{"compound": "Ag", "space_group": "Fm-3m", "system": "pure shear stress on the (001) plane in the [110] direction", "method": "r2SCAN", "separation of the neighboring silver atoms pulled apart most when sheared to 0% strain [Å]": 2.903, "separation of the neighboring silver atoms pulled apart most when sheared to 1.4% strain [Å]": 2.918, "separation of the neighboring silver atoms pulled apart most when sheared to 3.5% strain [Å]": 2.944, "separation of the neighboring silver atoms pulled apart most when sheared to 7% strain [Å]": 2.992, "separation of the neighboring silver atoms pulled apart most when sheared to 10.5% strain [Å]": 3.044}